Simulation summary

- Sc3CoGa3Si2 (space group P-62m, no. 189): r²SCAN ⟨q_Bader⟩(Sc) 1.50 e, ⟨q_Bader⟩(Co) -0.94 e, ⟨q_Bader⟩(Ga) -0.21 e, ⟨q_Bader⟩(Si) -1.47 e